compound & symmetry & system & method & remark & result \\
\hline
amorphous InGaZnO4 of low density (5.24 g/cm³) & - & H atom (of a hydroxyl; nearest O at 0.968 and 2.32 Å; its O has Zn at 1.91 Å (which has 3 O), Zn at 1.95 Å (4 O)) at interstitial H (charge +1; as a hydroxyl; nearest metals Zn at 2.5 Å, Zn at 2.6 Å, Ga at 3.3 Å, Zn at 3.4 Å and In at 3.4 Å) & HSE06 on r2SCAN geometries & such values missed their lab check, which had only other elements; a learned potential made the glass; includes a lasting rearrangement of the glass & C_Q(²H) 0.291 MHz; asymmetry η$_Q$ of the quadrupole coupling tensor 0.05 \\
hexagonal niobium nitride (NbN) & P$\bar{6}$m2 & vacancy-mediated migration of Cd, replacing niobium, with a niobium-site vacancy as its partner & r²SCAN & - & Bader charge on Cd in the most stable configuration 0.89 e; local magnetic moment on Cd in the most stable configuration 0.04 μ_B; defect-induced volume change upon relaxation, lowest-energy state -1.4 Å3; shortest Cd-N distance in the lowest-energy state 2.30 Å; shortest Cd-Nb distance in the lowest-energy state 2.84 Å \\
bare (111)-oriented nickel surface & - & ordered monolayer of the amine C10H6F17N (R-NH2 → RNH2*, R = 1H,1H,2H,2H-perfluorodecyl), 3.21 × 10¹⁴ molecules/cm², 1 per cell & optB88-vdW on rev-vdW-DF2 geometries & this kind of calculation missed its lab check; such changes were mostly too negative; noisy by about 0.05 eV & work function shift ΔΦ on coating -1.40 eV \\
one S atom on suspended graphene with a hexavacancy whose 6 rim carbons are each passivated by one F & - & at the saddle point for passage through the sheet & r2SCAN+rVV10 & - & distance d from the membrane midplane 1.63 Å; Bader charge on S -0.01 e; m_S within the PAW augmentation sphere 0.00 μ_B; smallest separation between the guest sulfur and any carbon atom of the host sheet 1.75 Å; maximum atomic displacement Δr$_{max}$ within the membrane 1.96 Å; sheet deformation energy 3.94 eV \\
cleavage of the Si–O bond by aqueous HF$_2$⁻ in the Si(OH)$_2$F-OSi(OH)$_3$ cluster model of SiO$_2$ & - & microsolvated by 6 extra waters, 1 mol/L etchant, associative route & ωB97M-V/SMD//B3LYP-D4 & this method missed its lab check & electronic energy ΔE of the prereaction complex referenced to the free reactants -76.6 kJ mol⁻¹; electronic energy of the first transition structure (Si–F formation accompanied by H transfer) measured from the reactants at infinite separation -46.7 kJ mol⁻¹; electronic energy ΔE of the addition intermediate referenced to the free reactants -77.5 kJ mol⁻¹; electronic energy of the second transition state (Si–O bond breaking with hydrogen transfer) with respect to the isolated reactants -42.8 kJ mol⁻¹; electronic energy of the product complex relative to the isolated reactants -96.7 kJ mol⁻¹ \\
shorted thin-film capacitor of wurtzite-structured Al$_{0.67}$Sc$_{0.33}$N(0001) with Ti-terminated TiN(111) as top and bottom electrodes & - & 8 cation planes thick, ordered alloy with zigzag chains of the rarer cation, rock-salt TiN strained to fit the film, abrupt single-domain model, with Nb in place of the metal of the electrode's first plane at its top interface & RPBE on r2SCAN+rVV10 geometries & not checked against measurements; the electrode is strained by up to 5.6% & Δ[(φ$_n$,top + φ$_n$,bottom)/2] between polarization states (up − down) -0.06 eV; net energy change on reversing the polarization from down to up -0.31 J/m² \\
aluminum nitride (AlN) & - & substitutional Fe on the Al site, charge -1, spin 2, about Cs symmetry, nucleus: N with 3 Al at 1.84 Å and 1 Fe at 2.08 Å, 2.08 Å from the atom with the most spin & PBEsol on HSE06 geometries & not a gapped ground state in this method & isotropic ¹⁴N hfcc 2.44 MHz; dipolar hyperfine coupling T of ¹⁴N (A∥ = A$_{iso}$ + 2T) 0.62 MHz; C$_Q$(¹⁴N) -0.33 MHz; Voronoi atomic spin population ρ 0.090 electrons \\
H_i point defect near the interface of a-La$_2$O$_3$ on a-HfO$_2$ & - & depth of 3.8 Å in amorphous HfO$_2$ from interface 1, 1 O neighbor(s) in charge state +1, 2 Hf and 2 La neighbor(s) in charge state -1 & HISS & one site in one model; one charge is only metastable; its depth differs with its charge; the same calculation in HSE06 missed its lab check & (+1/0) charge transition level above the VBM of amorphous La$_2$O$_3$ 5.61 eV \\
entrance-channel complex of the gas-phase MoO$_2$Cl$_2$ + CH$_3$CH$_2$OH → MoO$_2$(CH$_3$CH$_2$O)Cl + HCl protolysis & - & total electron spin 0 & PBE0-D3(BJ)//ωB97X-D3(BJ) & not checked against measurements & ΔH_298 with respect to the isolated reactants -44.6 kJ mol⁻¹ \\
monoclinic HfO$_2$ & P2$_1$/c & defect pair of substitutional W on the Hf site and substitutional Y on the Hf site, ground-state structure at each charge state q & DD-r2SCAN & not checked against measurements & charge-state +1 relaxation volume, Fermi level pinned to the valence band edge 0.3 Å3; ΔV$_{rel}$ (q = +1, E$_F$ = E$_C$) 1.5 Å3; linear strain dependence of the formation energy under in-plane biaxial tension on (001), defect charge +1, Fermi level pinned at the valence band edge -8 meV/%; strain coefficient of the formation energy for uniaxial stress along [100], tension positive, charge state q = +1, E$_F$ = VBM 27 meV/% \\
the aqueous cleavage of the Si-Cl bond of Si(SiH3)3-Cl (a cluster model of silicon after a halogen's etch) by OH⁻ & - & 3 further explicit waters, etchant at 1 mol/L, direct path with no adduct & ωB97M-V/C-PCM//B3LYP-D4 & this method missed its lab check & effective activation Gibbs energy at 25 °C (maximum rise above the lowest preceding minimum, reactants included) 34.3 kJ mol⁻¹; decadic logarithm of the Eyring–Polanyi rate per bond in s⁻¹ at 25 °C with etchant at 1 mol dm⁻³ 6.8 \\
α-cristobalite SiO$_2$(101) surface with 4.9 single silanol groups per nm² & - & band of the bend of OH bonded to Hf and Si (one mode per cell) at the reacting site after the step O-HfI3* + H2S → O-HfI2(SH)* + HI (earlier: HfI4 binds at O-H and loses I as HI), cell covering 1.6 square nanometres & GGA-PBEsol & such values missed their lab check in r2SCAN+rVV10; the product may have lower forms & harmonic normal-mode frequency 1100 cm⁻¹ \\
parallel bilayer of H-WTe2 on HfS2 sliding from AbC AbA to AbC BcB stacking & - & atomic planes listed from the bottom, A/B/C for anions, layers strained to share one in-plane unit cell & optB86b-vdW & not checked against measurements; rough, as the gap is nearly or fully closed & change in the electrostatic potential step (top vacuum minus bottom vacuum) -27.4 mV; 2D ferroelectric polarization (half the magnitude of the out-of-plane dipole change per area on switching) 0.121 pC/m \\
hexagonal tantalum nitride (TaN) & P$\bar{6}$m2 & Ga dissolved, chemical potentials bounded by the elemental phases or spontaneous vacancy formation, competing compounds not considered & optB86b-vdW on r2SCAN geometries & the same calculation in r2SCAN missed its lab check; may not be converged with the cell's size; this route is in doubt & Q (V_N mechanism, equilibrium, Ta-rich, from the most stable site) 7.14 eV; Q (V_N mechanism, equilibrium, N-rich, from the most stable site) 15.15 eV \\
B-doped silica glass with B/Si = 4/15 (simulated as Si$_{30}$B$_8$O$_{72}$) & - & one HF molecule, static geometry at the minimum-energy site of one simulation cell, centre 2.59 Å from the closest atom of the guest-free glass, closest contact H···O = 1.69 Å & r2SCAN+rVV10 & the glass is a bond-switching model & highest harmonic frequency from the guest-only partial Hessian 3500 cm⁻¹; guest harm. vib. freq. (2nd highest, glass fixed) 780 cm⁻¹; 3rd highest guest harmonic frequency in the frozen-host approximation 650 cm⁻¹; harmonic vibrational frequency of the guest's 4th highest mode with the glass atoms frozen 190 cm⁻¹; harmonic vibrational frequency of the guest's 5th highest mode with the glass atoms frozen 160 cm⁻¹; harmonic vibrational frequency of the guest's 6th highest mode with the glass atoms frozen 60 cm⁻¹ \\
the gas-phase protolysis PtCl2(CO)2 + HBr → PtBrCl(CO)2 + HCl & - & - & transition-state theory with Eckart tunneling on ωB97M-V//ωB97X-D3(BJ) & this method missed its lab check on rates & log10 of the high-pressure-limit rate constant (cm³ molecule⁻¹ s⁻¹) at 100 °C -22.1; log10 of the high-pressure-limit rate constant (cm³ molecule⁻¹ s⁻¹) at 200 °C -20.2; log10 of the high-pressure-limit rate constant (cm³ molecule⁻¹ s⁻¹) at 300 °C -18.9; log10 of the high-pressure-limit rate constant (cm³ molecule⁻¹ s⁻¹) at 400 °C -18.0 \\
BaTiO$_3$ (perovskite, 8 f.u. cell, 2 Na in place of Ba, 2 Nb in place of Ti) & - & stress-free monoclinic Cm structure, one SQS configuration & GGA-PBEsol & not checked against measurements & lowest Γ-point optical phonon frequency (40-atom cell, no LO-TO splitting) 87 cm⁻¹; highest Γ-point optical phonon frequency (40-atom cell, without LO-TO splitting) 838 cm⁻¹ \\
a-InGaO (In:Ga = 1:5) & - & O atom (bonded to 3 Ga; 3.80 Å from the defect) at an O vacancy with two H 3.9 and 4.1 Å away (charge 0; as two H on metals; the missing O was bonded to 3 Ga; the metals nearest to the vacant site are Ga at 2.1 Å, Ga at 2.1 Å, Ga at 2.8 Å, Ga at 2.9 Å and Ga at 2.9 Å) & HSE06 on r2SCAN geometries & such values missed their lab check; a learned potential made the glass; includes a lasting rearrangement of the glass & oxygen-17 quadrupolar coupling C_Q 6.14 MHz \\
free-standing ZrO$_2$ slab (parent phase: polar orthorhombic Pca21, orientation: (001), cation layers: 6) & - & P ∥ c, 1×2 supercell of area 53 Å², 2 OH⁻/H⁺ adsorbate pairs on the +/− polar faces, 2 Sc on Zr sites plus 1 V_O, dopants in the first cation layer at the + face & r2SCAN+rVV10 & not checked against measurements; includes a lasting rearrangement of the host; sensitive to the arrangement of H; the k-mesh can miss a band edge & ionization energy at the positive polar face 6.75 eV; ionisation energy at the polarisation's negative face 5.70 eV; electron affinity of the positive polar surface 2.77 eV; EA (negative polar face) 1.72 eV; calculated bandgap energy (counting any surface states) 4.0 eV \\
amorphous In-Ga-Zn-O (In:Ga:Zn = 10:1:1) & - & O atom (bonded to 2 In and 1 Ga at 1.91 to 2.25 Å), sample 6, generated by quenching, no defect introduced & HSE06 on r2SCAN geometries & such values missed their lab check; a learned potential made the glass & oxygen-17 quadrupolar coupling C_Q 5.03 MHz \\
Hf(N(CH$_3$)$_2$)3(SiH$_3$) + SiH$_3$N(CH$_3$)$_2$ product channel of the gas-phase Hf(N(CH$_3$)$_2$)4 + Si$_2$H$_6$ reaction & - & - & PBE0-D3(BJ)//ωB97X-D3(BJ) & not checked against measurements & Δ$_r$H(298 K) 35.7 kJ mol⁻¹ \\
entrance-channel complex of the gas-phase Ta(CH$_3$O)$_2$(NH$_2$)$_3$ + NH$_3$ → Ta(CH$_3$O)(NH$_2$)$_4$ + CH$_3$OH protolysis & - & total electron spin 0 & PBE0-D3(BJ)//ωB97X-D3(BJ) & not checked against measurements & ΔH_298 with respect to the isolated reactants -22.1 kJ mol⁻¹ \\
polar orthorhombic (Pca21) Hf0.5Zr0.5O2 with Zn on 3.12% of the cation sites and compensating vacancies on 1.56% of the O sites & - & clamped to the polar phase's (001) plane at -2% biaxial strain, in its own lowest orientation, one quasi-random Zr16Hf15ZnO63 cell & r2SCAN+rVV10 & - & ECN of O 3.4; mean interatomic distance from O to its bonded neighbors 2.130 Å \\
cubic Au-Al compound AuAl$_2$ & Fm$\bar{3}$m & vacancy-mediated migration of Ge, Al sublattice, paired with V_Al, rich limits at the elemental references or the onset of spontaneous vacancy formation, other compounds not considered & r²SCAN & this method missed its lab check; diffusion in real samples may be far faster & activation energy of diffusion with equilibrium vacancies, Au-rich 2.07 eV; activation energy of diffusion with equilibrium vacancies, Al-rich 2.80 eV \\
amorphous In-Ga-Zn-O (In:Ga:Zn = 3:1:2) & - & O atom (neighbours Ga at 1.92 Å (which has 5 O), Zn at 2.07 Å (4 O), In at 2.14 Å (5 O), Zn at 2.22 Å (5 O)), quenched sample no. 6, free of defects, convolved with a 1 eV broadening function, energies calibrated on the observed peak of ZnO & LAK with a full core hole on r2SCAN geometries & such values missed their lab check; a learned potential made the glass & O K-edge XANES onset energy at σ = 0.25 Mb 531.91 eV; center of mass of the O K-edge XAS spectrum between 528 and 548 eV 538.15 eV; oxygen K-edge absorption peak energy (1st of 3 peaks) 535.0 eV; energy of the 2nd of 3 peaks in the O K-edge XANES 539.9 eV; O K-edge absorption peak energy (3rd of 3 peaks) 546.2 eV \\
triclinic Ge$_4$Se$_3$S & P$\bar{1}$ & substitutional H on the S site, chemically ordered alloy & DD-RSH-CAM & this method missed its lab check & highest stable defect charge state 1 e; lower end of the stable charge-state range -1 e \\
quartz-type GeO$_2$ & - & Ru interstitial defect, in the lowest-energy configuration along its migration path & DD-r2SCAN & the supercell may bias an open shell's anisotropy; not checked against measurements & minimum eigenvalue of the elastic dipole tensor P(q = +1), electron chemical potential at the VBM (positive for a defect that expands the host) -0.8 eV; intermediate principal value of the elastic dipole tensor (positive = expansive) for charge state +1, Fermi level at the VBM 2.0 eV; most positive principal value of the elastic dipole tensor for charge state +1, Fermi level pinned at the VBM (positive for an expansive defect) 8.1 eV \\
amorphous Ga-Zn oxide (Ga:Zn = 1:1) & - & O atom (bonded to 2 Ga and 1 Zn; 3.23 Å from the defect) at an O vacancy holding one H (charge +1; as H on metal; the missing O was bonded to 3 Ga; nearest metals Ga at 1.9 Å, Ga at 2.4 Å, Ga at 2.8 Å, Zn at 2.9 Å and Zn at 3.4 Å) & r²SCAN & such values missed their lab check; a learned potential made the glass & oxygen-17 quadrupolar coupling C_Q -3.22 MHz; asymmetry η$_Q$ of the quadrupole coupling tensor 0.21 \\
GaN & P63mc & recoiling N atom, wurtzite structure, bonded to 4 Ga, 192-atom cell at 0 K, kicked about 3° off [10-10], 59° from pointing at a bonded neighbour, on a line that passes 0.5 Å from the Ga atom 3.7 Å ahead, one trajectory after a recoil of 20.6 eV & HSE06 on r2SCAN geometries & not checked against measurements & excess potential energy ΔE$_{pot}$ over the pristine lattice at the trajectory's highest-energy snapshot 16.70 eV \\
gallium phosphide (GaP) & - & defect pair of a P vacancy and a H interstitial defect, charge +2, C3v symmetry, local vibrational mode: the 2nd highest of 2, a bend or wag of H across its bond to Ga, 2-fold degenerate & RPBE at r2SCAN's lattice & - & vibrational wavenumber in the harmonic approximation using a cell with 64 sites and a single k point 496 cm⁻¹ \\
intermediate in the aqueous oxidation of the Si-H bond of SiH(SiH3)2-H (a cluster model of silicon) by H2O2 & - & 4 further explicit waters, etchant at 1 mol/L, multistep oxidation; at this point: adduct & B3LYP-D4/C-PCM & - & interatomic distance r(Si-H) for the bond to the departing group 1.493 Å; Si–O bond distance (new bond) 2.128 Å; angle of the new bond relative to the bond to the leaving group 77 degrees \\
monoclinic ZrO2 & P21/c & Bi on Zr's site, net spin 1 μB at charge 0 and 0 μB at charge -1 & r²SCAN & one charge is never the lowest (negative U); such barriers missed their lab check, and real ones can be far lower & classical barrier to electron trapping by the defect in charge state 0, from configuration-coordinate curves 1.22 eV; electron capture barrier from Marcus theory (initial charge state 0) 1.41 eV \\